Q: What does r²SCAN+rVV10 give for ZrNi3(0001) [P6_3/mmc] on a CuAlS2(103) [I-42d] substrate (remark: this method failed a lab check: work of separation)?
A: The work of separation is 2.36 J/m².

Q: What does r²SCAN+rVV10 give for single-layer WSSe (Se side down) in contact with ZrSiTe?
A: The unrelaxed work of separation is 0.290 J/m², the spacing is 3.612 Å, the work function of the contact is 4.908 eV and the change of vacuum level on adding the sheet is 0.709 eV.

Q: What does r²SCAN+rVV10 with HSE06 band edges give for Sb(0001) on GeO2(0001) (quartz structure)?
A: The electron barrier is 0.30 eV.

Q: What does r²SCAN+rVV10 give for Sb(0001)/anatase-type TiO2(001)?
A: The spacing is 2.69 Å.

Q: What does r²SCAN+rVV10 give for Im-3m Na(100) on R-3m KPrTe2(10-14) (remark: this method failed a lab check: work of separation)?
A: The work of separation is 0.34 J/m².

Q: What does r²SCAN with HSE06 band edges give for Tm on AlN(0001) (remark: this method failed its lab check; 4f levels left out)?
A: The electron barrier is 1.58 eV and the hole barrier is 4.03 eV.

Q: What does r2SCAN give for Cr3Ge on InP(110)?
A: The interface energy is 1.59 J/m².

Task: estimate the dielectric-dependent PBE0 result for a-MgO0.86N0.1 on 4H-SiC (remark: a learned potential made the glass).
Answer: calculated insulator gap 4.184 eV

Task: estimate the r²SCAN with HSE06's opening result for amorphous SiO2/largely crystalline HfO2 with an oxide layer of 75% Zr and 25% Sr (remark: a learned potential made the glass).
Answer: calculated slab gap 4.990 eV

Q: What does r2SCAN give for crystalline NbW deposited on a-Al2O3, interfacial oxygen 2 nm⁻² (remark: a learned potential made the glass)?
A: The work function of the parted electrode is 4.734 eV and the unrelaxed work of separation is 2.192 J/m².

Q: What does r²SCAN+rVV10 give for Na(110) [Im-3m] on an InSe(0001) [P6_3/mmc] substrate (remark: this method failed a lab check: work of separation)?
A: The work of separation is 0.52 J/m².

Task: estimate the r²SCAN+rVV10 with HSE06 band edges result for Sc2C(01-11) [P-3m1] deposited on GaP(110) [F-43m] (remark: this method failed a lab check: a barrier's change between two metals on one substrate).
Answer: electron barrier 0.67 eV and hole barrier 1.54 eV

Q: What does r²SCAN+rVV10 with HSE06 band edges give for YB4(100) [P4/mbm] deposited on CaZn2As2(0001) [P-3m1] (remark: this method failed a lab check: a barrier's change between two metals on one substrate)?
A: The electron barrier is 0.21 eV and the hole barrier is 1.01 eV.

Task: estimate the r²SCAN+rVV10 result for Si2N2O(010) [Cmc2_1] on a Ta(100) [Im-3m] substrate (remark: this method missed its lab check).
Answer: electronic permittivity of the film along the normal 3.27

Q: What does a dielectric-dependent hybrid + SOC give for the interface of Ba0.5Pb0.5Hf0.75Ti0.25O3 with KTaO3 on a (001) Ba0.5Pb0.5Hf0.75Ti0.25O3 substrate?
A: The hole barrier from the first layer into the second is 0.383 eV, the calculated first layer's gap is 3.719 eV and the calculated second layer's gap is 3.545 eV.

Q: What does HSE06 give for N in place of Si at the interface of C54-TiSi2(111) on Si(001) (1.12×10¹⁴ per cm²) (remark: another sort of site lies lower; a coarse k-mesh; an idealized interface; the same calculation in r2SCAN failed its lab check)?
A: The shift of the electron barrier (doped less clean) is 0.10 eV.